Simulation summary

When La$_3$Ir$_2$Ga$_4$ in C2/m, #12 is calculated with r2SCAN, the states at the Fermi level is 0.62 per eV per atom.